transition-state theory on ωB97M-V//r2SCAN+rVV10 run on amorphous SiO2 with 4.1 OH/nm², tricarbonyl(trimethylenemethane)ruthenium adsorbed on a full inhibitor layer of (dimethylamino)trimethylsilane (bound by SiMe3(NMe2) + H* → SiC3H9* + C2H7N; 2.8 per nm²), less one molecule per cell,, cell footprint 1.45 nm², gas pressure set to 10 Pa (remark: not checked against measurements; one patch of a glass that a learned potential made; the slab has a lower form; with estimated vibrations) finished: log10 of the equilibrium fractional coverage of the molecular (non-dissociated) precursor state at 250 °C, ignoring its reactions = -7.6
transition-state theory on rev-vdW-DF2//r2SCAN+rVV10 run on non-crystalline Si3N4 with 4.3 surface NH2 and 4.3 surface NH per square nanometer, tetrakis(dimethylamido)molybdenum adsorbed, cell footprint 1.16 nm², gas pressure set to 10 Pa (remark: not checked against measurements; one patch of a glass that a learned potential made; the reference surface relaxed to a lower form; the slab has a lower form) finished: log10 of the equilibrium fractional coverage of the molecular (non-dissociated) precursor state at 250 °C, ignoring its reactions = -8.6
transition-state theory on optB88-vdW//r2SCAN+rVV10 run on bare W(110), tetrakis(dimethylamido)hafnium adsorbed on a full inhibitor layer of benzenethiol (bound by PhSH → C6H5* + S* + ½ H2; 2.0 per nm²), 1.48 nm² cell, gas at 10 Pa (remark: not checked against measurements; with estimated vibrations) finished: log10 of the equilibrium fractional coverage of the molecular (non-dissociated) precursor state at 250 °C, ignoring its reactions = -5.3
transition-state theory on rev-vdW-DF2//r2SCAN+rVV10 run on bare ruthenium(0001), dicarbonyl(cyclopentadienyl)(ethyl)ruthenium adsorbed on a full inhibitor layer of bis(dimethylamino)dimethylsilane (bound by SiMe2(NMe2)2 → SiC6H17N2* + ½ H2; 1.9 per nm²), less one molecule per cell,, cell footprint 1.57 nm², gas pressure set to 10 Pa (remark: not checked against measurements; with estimated vibrations) finished: log10 of the equilibrium fractional coverage of the molecular (non-dissociated) precursor state at 250 °C, ignoring its reactions = 0.0
transition-state theory on optB88-vdW//r2SCAN+rVV10 run on bare copper(111), Si2Cl6 adsorbed, cell footprint 0.88 nm², gas pressure set to 10 Pa (remark: not checked against measurements; a lower, reacted state exists) finished: log10 of the equilibrium fractional coverage of the molecular (non-dissociated) precursor state at 250 °C, ignoring its reactions = -7.3